Simulation summary

| Crystal | Symmetry | System | Theory | Remark | Result |
|---|---|---|---|---|---|
| Nb₃PtN | Pmmm | - | HSE06 hybrid DFT | - | density of electronic states g(E) within roughly 0.2 eV on either side of the Fermi level 0.455 states/eV per atom |
| Y₂ZrN₃ | P-3m1 | at p = 12 GPa | r2SCAN+D3(BJ) | - | density of electronic states g(E) within roughly 0.2 eV on either side of the Fermi level 0.173 states/eV per atom |
| Y₂ZnAl | Amm2 | - | DFT-LDA | - | density of electronic states g(E) within roughly 0.2 eV on either side of the Fermi level 1.124 states/eV per atom; average Fermi velocity 2.378 10⁵ m/s |
| SnCSi | Imm2 | +1.2% biaxial strain parallel to (001) | DFT (PBEsol) | - | density of electronic states g(E) within roughly 0.2 eV on either side of the Fermi level 0.205 states/eV per atom; strain energy E_s 2.603 meV per atom; average of the two in-plane principal stresses (tension taken as positive) 2.045 GPa |
| Zr₃NiO | Cmcm | +2% biaxial strain parallel to (001) | optB88-vdW | - | density of electronic states g(E) within roughly 0.2 eV on either side of the Fermi level 0.758 states/eV per atom |
| Fe₂Ni₃Pd | P4/mmm | - | MS-PBEl | - | density of electronic states g(E) within roughly 0.2 eV on either side of the Fermi level 0.760 states/eV per atom; spin polarization around the Fermi energy -56.55 %; largest single-site spin moment (m_max) 2.826 Bohr magnetons |
| Ba₂TiNbO₆ | Fm-3m | at p = 6 GPa | r2SCAN+D3(BJ)-ATM | - | density of electronic states g(E) within roughly 0.2 eV on either side of the Fermi level 0.208 states/eV per atom |
| HfTaB4 | P6/mmm | - | AM05 | - | density of electronic states g(E) within roughly 0.2 eV on either side of the Fermi level 0.212 states/eV per atom |
| BaSrCuAg | F-43m | in the unit cell of BaSrPdAg | DFT-LDA | - | density of electronic states g(E) within roughly 0.2 eV on either side of the Fermi level 0.724 states/eV per atom; average Fermi velocity 4.884 10⁵ m/s |
| delta′-Ti₂N | - | -2% biaxial strain parallel to (100) | DFT (PBEsol) | - | density of electronic states g(E) within roughly 0.2 eV on either side of the Fermi level 0.437 states/eV per atom; strain energy E_s 12.73 meV per atom; average of the two in-plane principal stresses (tension taken as positive) -8.451 GPa |
| TiSnS2Se2 | Pm | at 6 GPa | HSE06+D3(BJ) | - | density of electronic states g(E) within roughly 0.2 eV on either side of the Fermi level 0.090 states/eV per atom |
| YPd₆Zn | P4/mmm | - | AM05 | - | density of electronic states g(E) within roughly 0.2 eV on either side of the Fermi level 0.960 states/eV per atom |
| WMn2Pt | P4/mmm | - | PBEsol+SOC | - | density of electronic states g(E) within roughly 0.2 eV on either side of the Fermi level 0.801 states/eV per atom; largest single-site spin moment (m_max) 1.147 Bohr magnetons; maximum absolute local orbital moment 0.018 Bohr magnetons |
| Ta₂Nb₂CN | P3m1 | - | WC | - | density of electronic states g(E) within roughly 0.2 eV on either side of the Fermi level 0.382 states/eV per atom |
| Si₂CGe | Pmm2 | -2.25% [010] uniaxial strain, lateral dimensions fixed | GFN1-xTB (tight binding) | - | density of electronic states g(E) within roughly 0.2 eV on either side of the Fermi level 0.093 states/eV per atom; strain energy E_s 4.486 meV per atom; uniaxial stress (+ tensile, − compressive) -3.986 GPa |
| L12 Ni₃Sn | Pm-3m | biaxially strained by +3% in the (001) plane, cell otherwise fixed | DFT (PBEsol) | - | density of electronic states g(E) within roughly 0.2 eV on either side of the Fermi level 0.729 states/eV per atom; average Fermi velocity 1.406 10⁵ m/s; strain energy E_s 26.95 meV per atom; average of the two in-plane principal stresses (tension taken as positive) 10.72 GPa |
| TiRu₂Al₃ | P4/mmm | - | r2SCAN meta-GGA | - | density of electronic states g(E) within roughly 0.2 eV on either side of the Fermi level 0.618 states/eV per atom; orientationally averaged unscreened plasma frequency 4.574 eV; Drude ħω_p (ab-plane component) 5.011 eV; intraband plasma frequency ω_p (E ∥ c) 3.540 eV; ρ × λ (directional average) 11.20 10⁻¹⁶ Ω m²; ab-plane ρ × λ 9.203 10⁻¹⁶ Ω m² |
| YCo₂Si₂ | I4/mmm | in the unit cell of YAu₂Si₂ | MS2 | - | density of electronic states g(E) within roughly 0.2 eV on either side of the Fermi level 0.613 states/eV per atom; spin polarization around the Fermi energy -2.81 %; largest single-site spin moment (m_max) 1.051 Bohr magnetons |
| CoPd₅ | P-62m | +1.5% biaxial strain parallel to (10-10) | DFT-LDA | - | density of electronic states g(E) within roughly 0.2 eV on either side of the Fermi level 1.491 states/eV per atom; spin polarization around the Fermi energy -66.29 %; largest single-site spin moment (m_max) 2.112 Bohr magnetons |
| D022 Pd₃In | - | +1% biaxial strain parallel to (110) | DFT-LDA | - | density of electronic states g(E) within roughly 0.2 eV on either side of the Fermi level 0.448 states/eV per atom; average Fermi velocity 5.913 10⁵ m/s; strain energy E_s 2.210 meV per atom; average of the two in-plane principal stresses (tension taken as positive) 2.324 GPa |
| Nb₈Ag | I4/mmm | +0.5% biaxial strain parallel to (001) | r2SCAN meta-GGA | - | density of electronic states g(E) within roughly 0.2 eV on either side of the Fermi level 0.938 states/eV per atom; strain energy E_s 0.707 meV per atom; average of the two in-plane principal stresses (tension taken as positive) 1.131 GPa |
| Cs2ZnF5 | P4/mmm | -1% biaxial strain in the (001) plane | DFT-LDA | doubtful: the average over energy may be far from the value at the Fermi level itself, and can even change the other way | density of electronic states g(E) within roughly 0.2 eV on either side of the Fermi level 0.876 states/eV per atom |
| TaCoNiCu | Pmmm | in the unit cell of TaRuNiCu | mBEEF | - | density of electronic states g(E) within roughly 0.2 eV on either side of the Fermi level 1.131 states/eV per atom; average Fermi velocity 1.989 10⁵ m/s; spin polarization around the Fermi energy 45.68 %; largest single-site spin moment (m_max) 0.642 Bohr magnetons |
| Mo₂Al | P-3m1 | - | MS2 | - | density of electronic states g(E) within roughly 0.2 eV on either side of the Fermi level 0.482 states/eV per atom; average Fermi velocity 5.994 10⁵ m/s |